Crystal, Symmetry, Functional, Volume [Å3/atom]
LiCaTlSn, F-43m, r2SCAN+D3(BJ)-ATM, 24.9
Ta5Ni8, R-3m, EAM (force field), 13.5
V2SnO6, P-31m, DFT (PBEsol), 10.4
YScTaNbO8, P2, r2SCAN meta-GGA, 12.2